When SiH2(NMe2)2 adsorbed on bare cubic TaN(100), distorted (coverage 0.65 × 10¹⁴ cm⁻², molecular state) is calculated with rev-vdW-DF2 (remark: the same calculation in r2SCAN+rVV10 missed its lab check; the thin slab distorts; the surface is metastable, as it has a lower form), the Ead (negative values indicate attraction to the surface) is -2.66 eV.
When interstitial H near the interface of nitrided SiO2 on 4H-SiC(11-20) (6.8 Å into the 4H-SiC from interface 2, bonded to 1 C at charge +1, bonded to 4 Si at charge -1) is calculated with HISS (remark: one site in one model; a metastable level in HSE06; the same calculation in HSE06 missed its lab check), the (+1/0) charge transition level above the VBM of 4H-SiC is 2.78 eV and the (0/-1) charge transition level above the VBM of 4H-SiC is 1.52 eV.
When the reactant complex of the gas-phase ligand exchange RhCl(CO)2 + Si2H6 → RhH(CO)2 + SiH3SiH2Cl (singlet) is calculated with r²SCAN-D4//ωB97X-D3(BJ) (remark: not checked against measurements), the relative enthalpy at 298 K (vs. separated reactants) is -90.5 kJ mol⁻¹.
We ran rev-vdW-DF2 on cyclo[C(CHCH)CHCHCHCH]* + * → cyclo[C(CHC)CHCHCHCH]* + H* over Mo(110) (remark: not checked against measurements) and found that its reaction energy with each species adsorbed separately is -0.25 eV.
When the reaction H* + H* → H2(g) (recombinative desorption) at neighbouring atoms of two dimers in one row (Si-H and Ge-H) on otherwise clean Si0.5Ge0.5(001)-(2×1) strained to the Si lattice constant (−2.0%) (lateral cell area of 2.36 nm²) is calculated with transition-state theory on HSE06-D3(BJ)//r²SCAN+rVV10 (remark: r2SCAN+rVV10 missed its lab check on barriers; a higher saddle may lie on the way; its electronic state is in doubt; one random arrangement of the alloy), the log10[k(400 °C)/s⁻¹] is -4.3, the log10[k(600 °C)/s⁻¹] is 0.0, the log10[k(800 °C)/s⁻¹] is 2.6 and the log10[k(1000 °C)/s⁻¹] is 4.5.
When the aqueous conversion of [MoO2(OH)2(H2O)] (distorted trigonal bipyramidal, singlet) to [MoO2(OH)2(H2O)2] (octahedral, singlet) (balancing H2O in the liquid state) is calculated with LC-ωPBE-D3(BJ)/SMD//B3LYP-D4 with no outer waters (remark: not checked against measurements), the standard ΔG at 25 °C is 12.9 kJ mol⁻¹.
When the etch reaction ScF3(s) + 3 HI(g) → ScI3(g) + 3 HF(g) of ScF3 bulk (space group Pm-3m) is calculated with ωB97M-V//r²SCAN+rVV10 (remark: only r2SCAN+rVV10 has a lab check's verdict), the total reaction energy per atom removed is 4.52 eV.
We ran CCSD(T)//ωB97X-D3(BJ) on ion-pair production in the gas phase (e + CHF2O → HCOF⁺ + F⁻ + e) (parent molecule: difluoromethoxy radical) (remark: not checked against measurements) and found that its thermochemical onset at 0 K is 10.01 eV.
We ran PBE0-D3(BJ)//ωB97X-D3(BJ) on the gas-phase dissociative ionization e⁻ + AlMe2Et → AlMeEt + CH3⁺ + 2 e⁻ (remark: not checked against measurements) and found that its thermochemical onset at 0 K is 13.35 eV.
When an O vacancy (charge +2; 5.8 Å into the amorphous Al2O3 from the interface; nearest its centre are Al at 2.1 Å, O at 2.5 Å and O at 2.5 Å) in a stack of Al2O3 on In0.5Ga0.5As(001) (cation-term.) is calculated with PBEsol on HSE06 geometries (remark: atoms' shifts narrowly missed their lab check; one small model of the interface; the alloy is an ordered stand-in; atoms move off their sites), the initial-state contribution to the defect-induced Al 2p binding-energy shift of an atom 3.5 Å from the defect's center is 0.74 eV, the initial-state contribution to the defect-induced O 1s binding-energy shift of an atom 3.6 Å from the defect's center is 0.59 eV, the initial-state contribution to the defect-induced Al 2p binding-energy shift of an atom 3.8 Å from the defect's center is 0.62 eV, the defect-induced chemical shift of the oxygen 1s binding energy (initial state, one atom, lower-valued of 2 environments at 3.9 Å from the defect centre) is 0.92 eV and the defect-induced O 1s XPS binding energy shift in the initial-state approximation for the one atom of the higher-valued of 2 types located 3.9 Å from the center of the defect is 1.37 eV.
When the Σ3 (112)[1-10] symmetric tilt CSL boundary in CsCl-type RhAl with Al substituted by S (solute coverage of one atom per 0.87 nm²) is calculated with RPBE (remark: not checked against measurements), the solute-induced change in the work of separation per solute atom in the Rice-Wang model, lowest-energy site on either fracture surface (negative = embrittling) is -2.27 eV.
When P-4m2 Si3Ge containing P_Ge substitutional defects at 7.5×10²⁰ cm⁻³ (6.25% of all Ge sites) (chemically ordered alloy, periodic neutral impurities, r2SCAN lattice of the undoped host) is calculated with DFT (r2SCAN) (remark: not checked against measurements), the SOC-induced change in EF − E_CBM (undoped host, rigid-band approximation, same electron concentration) is 0.000 eV.
When Be-doped anatase TiO2 with 1 Be on the Ti sublattice and 2 H at interstitial sites per 8 f.u. (stress-free P1 cell, most stable atomic arrangement found, axes from the ideal anatase lattice (a ≤ b), evaluated for a single domain at 0 K with strain clamped) is calculated with r²SCAN+rVV10 with PBEsol's Born charges and ε∞ (remark: this method missed its lab check), the differential permittivity along b averaged over fields from −1 to +1 MV/cm is 44.9, the b-axis induced polarization at E = 1 MV/cm (stiffer bias polarity) is 3.82 μC/cm2, the dielectric energy density at 1 MV/cm applied in the less easily polarised sense of the b axis is 1.90 J/cm³, the ΔPb from 0 to 1 MV/cm (E ∥ b, softer sense) is 3.95 μC/cm2 and the energy storage density at 1 MV/cm along b, in the softer direction is 1.97 J/cm³.
When dissociative electron attachment to gas-phase Al(PH3) giving Al⁻ + PH3 is calculated with r²SCAN-D4//ωB97X-D3(BJ) (remark: not checked against measurements), the thermochemical onset at 0 K is -0.13 eV.
When wurtzite Al0.67Sc0.33N with Ti on 6.25% of the cation sites and compensating vacancies on 2.08% of the cation sites (stress-free, one quasi-random Al28Sc16Ti3N48 cell) is calculated with DFT (r2SCAN) (remark: the same calculation in r2SCAN+rVV10 missed its lab check), the square of the thickness-mode electromechanical coupling factor kt is 24.0 %.
We ran DFT (r2SCAN) on Fe solute atom at an Ir lattice site, coherent TB on (111), in iridium (space group Fm-3m) (remark: not checked against measurements) and found that its segregation energy at the site closest to the fault plane (negative = bound) is -0.142 eV.
We ran PBEsol on HSE06 geometries on a carbon–vacancy defect pair (C_O–V_O) in monoclinic gallium oxide (charge +1, spin 1/2, on the O site with 3 Ga at a mean 1.91 Å and the O site with 4 Ga at a mean 2.01 Å, about Cs symmetry, nucleus: Ga with 4 O at 1.88 to 2.17 Å and 1 C at 1.91 Å, 1.91 Å from the atom with the most spin, mean of 2 alike) (remark: this charge is never the stable one) and found that its nuclear quadrupole coupling constant (NQCC) of gallium-69 is -55.2 MHz and its Voronoi spin population of the atom is 0.002 electrons.
We ran ωB97M-V//ωB97X-D3(BJ) on the addition reaction RuOF4 + HCl → Ru(OH)ClF4 in the gas phase (remark: spin-contaminated) and found that its Eckart tunnelling correction κ (triplet path, highest transition state, 100 °C) is 1.9, its Eckart tunnelling correction κ (triplet path, highest transition state, 200 °C) is 1.5, its Eckart tunnelling correction κ (triplet path, highest transition state, 300 °C) is 1.3 and its Eckart tunnelling correction κ (triplet path, highest transition state, 400 °C) is 1.2.
When a Zn atom (bonded to 4 O; 2.65 Å from the defect) at interstitial H (charge -1; as a hydroxyl; nearest metals Ga at 2.4 Å, Zn at 2.6 Å, In at 2.7 Å, Ga at 2.8 Å and In at 2.9 Å) in amorphous phase of In-Ga-Zn-O with 3:2:1 cation stoichiometry is calculated with DFT (r2SCAN) (remark: not checked against measurements; a learned potential made the glass; it may ionize in a larger cell; metals trap two of the electrons, and in HSE06 such forms are almost never as stable as charge +1; without the cell's charged background, about 0.2 eV higher per unit of positive charge; with the core hole its sign may differ), the Zn 1s BE shift (initial state only) vs. mean Zn BE of the defect-free film is 0.06 eV and the initial-state ΔBE(Zn 1s) vs. the same atom without the defect is 0.36 eV.
When Sc substituting for Al at the coincidence interface of Al3Sc(111) with O-terminated α-quartz SiO2(0001) (substituting for Al 0.3 Å from the interface plane, one antisite atom per 0.87 nm², matched at 3:4 surface cells, rotated by 30°, SiO2 strained by 1.7% and 1.7%) is calculated with DFT (r2SCAN) (remark: not checked against measurements; an idealized interface, with no sites tried inside the SiO2; the partner has distorted; a lower structure may exist), the segregation energy relative to a substitutional site in bulk Al3Sc (negative = favorable segregation) is -2.00 eV.
We ran r²SCAN-D4/SMD//B3LYP-D4 on the aqueous cleavage of the Ge-O bond of Ge(GeH3)3-OGeH3 (a cluster model of germanium's native oxide) by OH⁻ (3 added explicit waters, c(etchant) = 1 mol/L, along the associative path) (remark: this method missed its lab check) and found that its G(reactant complex) − G(separated reactants) at 25 °C is 26.8 kJ mol⁻¹, its relative Gibbs energy of TS1 (Ge-O bond forming and H transfer, 25 °C, separated reactants taken as zero) is 30.4 kJ mol⁻¹, its ΔGIM relative to the sum of the isolated reactants (adduct intermediate, T = 25 °C) is 33.9 kJ mol⁻¹ and its ΔG of the product complex vs. separated reactants (25 °C) is 8.7 kJ mol⁻¹.
We ran DFT (r2SCAN) on Hf vacancy in HfSi2 (space group Cmcm) (remark: this method missed its lab check on diffusion in compounds; a lower path may exist) and found that its migration energy along a is 5.73 eV, its Qa (E_f + Em), stoichiometric crystal at 300 °C is 6.36 eV, its migration barrier along b is 6.36 eV, its Qb (formation plus migration), stoichiometric composition at 300 °C is 6.98 eV, its Em along c is 5.54 eV and its activation energy for diffusion along c (formation + migration), stoichiometric crystal at 300 °C is 6.17 eV.
We ran DFT (r2SCAN) on monoclinic (P21/c) Hf0.5Zr0.5O2 with Sr on 3.12% of the cation sites and compensating vacancies on 1.56% of the O sites (clamped to the polar phase's (111) plane at -1% biaxial strain, in its own lowest orientation, one quasi-random Zr16Hf15SrO63 cell) (remark: not checked against measurements; the monoclinic phase is strongly distorted) and found that its min(apc, bpc, cpc) is 5.083 Å, its intermediate axis length of the pseudocubic unit cell is 5.181 Å and its longest pseudocubic lattice constant is 5.403 Å.
When the aqueous cleavage of the Ge-Si bond of GeH(SiH3)2-SiH3 (a cluster model of SiGe) by OH⁻ (3 further explicit waters, etchant at 1 mol/L, direct path with no adduct) is calculated with ωB97M-V/SMD//B3LYP-D4 (remark: this method missed its lab check), the G(reactant complex) − G(separated reactants) at 25 °C is 30.9 kJ mol⁻¹, the ΔG(INT) relative to isolated reactants (bond cleaved, new group on central atom, T = 25 °C) is 112.6 kJ mol⁻¹, the Gibbs free energy of the second transition state (H transfer) relative to the separated reactants at 25 °C is 127.3 kJ mol⁻¹ and the ΔG of the product complex vs. separated reactants (25 °C) is 35.6 kJ mol⁻¹.